We ran r²SCAN molecular dynamics on the recoil ejection of Ti from the surface of bare C54-TiSi2(001) (Ti launched straight out along the surface normal, E$_{recoil}$ = 7.239 eV, 2×Ti-Ti + 8×Ti-Si bonds, 0.07 Å under the highest atom, A = 1.57 nm², T = 0 K, one run) and found that its Ti kinetic energy perpendicular to the surface at 9.79 fs is 6.41 eV, its Ti kinetic energy perpendicular to the surface at 20.92 fs is 5.14 eV, its Ti kinetic energy perpendicular to the surface at 33.46 fs is 3.88 eV, its Ti kinetic energy perpendicular to the surface at 45.49 fs is 2.92 eV, its Ti kinetic energy perpendicular to the surface at 62.5 fs is 1.99 eV and its Ti kinetic energy perpendicular to the surface at 79.49 fs is 1.41 eV.